Computed values

crystal  symmetry  method  mean atomic volume [A^3/atom]
CuPtAgAl  F4̄3m  SevenNet-l3i5 (machine-learned potential)  15
Ra₃SrTe₄  Cmmm  r2SCAN  45